Simulation summary

a free-standing (001) film of 6 cation layers cut from monoclinic (P21/c) Hf0.5Zr0.5O2, Hf and Zr in alternate planes, 2×1 cell, bare, doped with 2 N for O and 1 O vacancy per 53 Å² cell, dopants in the outermost cation layer at the face with the lower vacuum level before doping; r²SCAN+rVV10 (remark: not checked against measurements; the k-mesh can miss a band edge); ionization energy of the face with the higher pre-doping vacuum level 7.88 eV; IE at the face with the lower vacuum level in the undoped film 6.82 eV; electron affinity at the face with the higher pre-doping vacuum level 4.02 eV; EA of the face with the lower vacuum level before doping 2.95 eV; calculated energy gap (counting any surface states) 3.87 eV